First-principles data

Cs2MgH4 in I4/mmm by r2SCAN -> percent change of axes for 1 percent of volume (a) 0.28, percent change of axes for 1 percent of volume (c) 0.44
Cu₂GaAlO₄ in P3̄m1 by r2SCAN -> percent change of axes for 1 percent of volume (a) 0.42, percent change of axes for 1 percent of volume (c) 0.16